According to DD-RSH-CAM, a C atom occupying a S lattice site in zinc-blende ZnS (F-43m) (remark: a charge may not be stable) has a PL FWHM (300 K, electron capture, initial charge 0) of 0.46 eV.

At the HSE06 level, Mn on Zr's site in HfZrO4 (P21) (an ordered alloy) (remark: this method missed its lab check on levels) shows a PL FWHM (300 K, electron capture, initial charge -1) of 0.82 eV.